DFT results

According to r²SCAN+rVV10, the ligand transfer F* + B(NMe2)3 → NMe2* + BF(NMe2)2, which hands NMe2 to a top Zn atom (originally bonded to 4 F and 1 O) on fluorinated wz-ZnO(101̄0), 11.9 F nm⁻² (1.34 nm² cell) (remark: other bonds change too; the product has a lower form; the surface is metastable, as it has a lower form) has a length of the new N-Zn bond in the product of 1.94 Å.